Simulation summary

Compound & Symmetry & Functional & Remark & Bulk modulus B [GPa] \\
\hline
Nb2Ni & #69 & DFT (PBEsol) & - & 199 \\
YSc2InN4 & #99 & DFT (PBEsol) & - & 182 \\
ScAg2Si2 & #139 & PET-OMat-S (machine-learned potential) & - & 100 \\
ordered Ga0.5Al0.5Sb & #25 & DFT (PBEsol) & - & 53 \\
Ga5N4P & #160 & PET-MAD-S 1.6 (machine-learned potential) & - & 153 \\
Al5NP3Sb & #8 & SevenNet-l3i5 (machine-learned potential) & - & 78 \\
SrAu2Te2 & #139 & DFT (PBEsol) & - & 59 \\
RbNaMg2P2 & P4mm & PET-MAD-S 1.6+D3(BJ) (machine-learned potential) & - & 27 \\
Zr3Sn2S5Se5 & #156 & rVV10 & - & 36 \\
InGa3Te2Se2 & #160 & rVV10 & - & 28 \\
Ca6TiS8 & #225 & PET-OMat-S (machine-learned potential) & - & 52 \\
CoCu3 & #166 & EAM (force field) & - & 134 \\
Li2BiAsO6 & #5 & DFT (PBEsol) & - & 83 \\
CaSb2SnO6 & #146 & DFT (PBEsol) & - & 37 \\
AgNi3Al4 & #65 & HSE06 hybrid DFT & - & 150 \\
V2Pd5Pt & #139 & SevenNet-l3i5 (machine-learned potential) & not the ground state & 189 \\
CsRb2LaI6 & R3 & PET-MAD-S 1.6+D3(BJ) (machine-learned potential) & - & 10 \\
K2NiBr5 & I4mm & SevenNet-l3i5 (machine-learned potential) & - & 12 \\
Ta2VMo2 & #166 & HISS & - & 238 \\
LiZrPtGa & #216 & DFT (PBEsol) & - & 143 \\
Mg2Y3Sn & #164 & DFT (PBEsol) & - & 54 \\
GaAl2As2Sb & #6 & DFT (PBEsol) & - & 65 \\
HfV2Rh9 & #164 & DFT (PBEsol) & - & 272 \\
V6Mo3Ti2Cr & #71 & DFT (PBEsol) & - & 202 \\